According to r2SCAN+SOC, a substitutional silicon impurity at the aluminum site in Ti2MnPt2CuAl2 (P-4m2, No. 115) (1 in 8) has an electronic DOS in a window of about ±0.4 eV centered on the Fermi energy of 0.436 states/eV per atom.